DFT results

| Formula | System | Functional | Remark | Result |
|---|---|---|---|---|
| Si dangling bond (backed by two N and one O) with Al in place of the Si near the interface of SiO2 on Si3N4 | distance from interface 2 into the amorphous Si₃N₄: 0.7 Å | HSE06 | one site in one model | total spin magnetization in charge state -1 1 μB; shortest bond length of the Al atom, to O, charge state -1 1.757 Å; IAO partial charge on Al (charge state -1) 0.82 e; highest Hirshfeld atomic spin density, on Al, q = -1 0.59 μB |
| an N dangling bond (backed by three Ga) with added F near the interface of SiO2 on the polar faces of GaN | 1.1 Å into the GaN from interface 2, the N face, (000-1), of GaN against SiO2 | HSE06 | one site in one model; the passivant doesn't stay bonded at the defect; the defect moves or rebonds away from this site | total spin magnetization in charge state -2 0.00 μB; shortest bond length of the F atom, to Si, charge state -2 1.766 Å; IAO partial charge on F (charge state -2) -0.53 e |
| Si dangling bond (backed by two N and one O) with added O near the interface of Si2N2O on Si(001) | distance from interface 2 into the amorphous Si₂N₂O: 3.4 Å | HSE06 | one site in one model; the passivant also bonds to other atoms | total spin magnetization in charge state -1 0.00 μB; shortest bond length of the O atom, to Si, charge state -1 1.577 Å; IAO partial charge on O (charge state -1) -0.92 e |
| Sc_S defect in a free-standing 2H-MoS₂ monolayer | - | HSE06 | the spin is unsure; such sites, shapes and spins missed their lab check | overall spin moment when the charge is +1 2 μB |
| O vacancy near the interface of HfO2/SiO2 on Si(001) (model 2) | 1.0 Å inside a-SiO₂, from interface 3, the second interface of SiO₂ with HfO₂, at a 2-fold Si-coordinated site | HSE06 | one site in one model | total spin magnetization in charge state 0 0.00 μB; closest Si–Si distance across the vacancy at charge 0 2.48 Å |
| a P vacancy near the interface of HfO2 on In-terminated InP(001) | 2.0 Å into the InP from interface 2, the lower cation-terminated (001) face of InP against HfO2, at a site bonded to 4 In | HSE06 | one site in one model | total spin magnetization in charge state +1 0.00 μB; closest In–In distance across the vacancy at charge +1 3.31 Å |
| interstitial H near the interface of amorphous Al2O3 on SnO(001) | 0.0 Å into the SnO from interface 1, bonded to 1 O at charge +1, bonded to 1 Sn at charge -1 | HSE06+D3(BJ) | one site in one model | total spin magnetization in charge state -1 0.00 μB; shortest bond length of the H atom, to Sn, charge state -1 1.853 Å; IAO partial charge on H (charge state -1) -0.23 e |
| interstitial oxygen near the interface of a HfO₂/SiO₂ stack on Si₀.₅Ge₀.₅(001) strained to the Si lattice | 6.7 Å into the Si0.5Ge0.5 from interface 1, the upper (001) face of Si0.5Ge0.5 against SiO2, bonded to 2 Si at charge 0 | HSE06 | one site in one model | total spin magnetization in charge state 0 0.00 μB; shortest bond length of the O atom, to Si, charge state 0 1.610 Å; IAO partial charge on O (charge state 0) -0.92 e |
| O_i near the Al₂O₃/GaAs(001) interface with Ga termination | 6.2 Å into the amorphous Al2O3 from interface 1, the upper cation-terminated (001) face of GaAs against Al2O3, bonded to 1 Al + 1 O at charge 0, bonded to 3 Al at charge -2 | HSE06 | one site in one model; the defect moves or rebonds away from this site; its depth differs with its charge | total spin magnetization in charge state -2 0.00 μB; shortest bond length of the O atom, to Al, charge state -2 1.710 Å; IAO partial charge on O (charge state -2) -0.89 e |
| Ge dangling bond (backed by two O and one Ge) with B in place of the Ge near the interface of GeO2 on Ge(001) (model 2) | distance from interface 1 into the amorphous GeO₂: 1.2 Å | HSE06 | one site in one model | total spin magnetization in charge state 0 0.00 μB; shortest bond length of the B atom, to O, charge state 0 1.334 Å; IAO partial charge on B (charge state 0) 0.40 e |
| interstitial O near the interface of amorphous SiO₂ on amorphous InGaZnO₄ (model 2) | amorphous SiO₂ layer, 1.9 Å away from interface 2, bonded to 1 oxygen when the charge is +1, and to 1 indium and 1 silicon when it is -2 | HSE06 | one site in one model; the defect moves or rebonds away from this site | total spin magnetization in charge state -2 0.00 μB; shortest bond length of the O atom, to Si, charge state -2 1.585 Å; IAO partial charge on O (charge state -2) -0.93 e |
| interstitial H near the SiO₂/Si(001) interface | 1.2 Å into the Si from interface 1, bonded to 2 Si at charge +1, bonded to 1 Si at charge -1 | HSE06 | one site in one model | total spin magnetization in charge state +1 0.00 μB; shortest bond length of the H atom, to Si, charge state +1 1.623 Å; IAO partial charge on H (charge state +1) -0.17 e |
| C vacancy with added 4 H near the interface of SiO2 on the polar faces of 4H-SiC | 3.8 Å inside 4H-SiC from interface 1, SiO₂/4H-SiC on the (0001) Si face | HSE06 | one site in one model | total spin magnetization in charge state +2 0.00 μB |
| Cu on Si's site near the interface of pseudomorphic Si0.75Ge0.25 on Si(001) | 2.0 Å into the Si₀.₇₅Ge₀.₂₅ from interface 1, site bonded to 4 Si | HSE06 | one site in one model | total spin magnetization in charge state 0 1 μB; shortest bond length of the Cu atom, to Si, charge state 0 2.317 Å; IAO partial charge on Cu (charge state 0) 0.65 e; highest Hirshfeld atomic spin density, on Cu, q = 0 0.17 μB |
| single Sn interstitial in silicon-rich amorphous SiN:H with 13% H content | charge state +4, averaged over the lowest-energy site in each cell | r²SCAN | the glass is a bond-switching model; charge or spin leaves the guest in some cells | total spin magnetic moment 0.0 μB |
| a Si dangling bond (backed by three O) with added CH3 near the interface of SiO2 on Si0.75Ge0.25(110) strained to Si | 4.3 Å into the amorphous SiO2 from interface 2 | HSE06 | one site in one model | total spin magnetization in charge state 0 0.00 μB |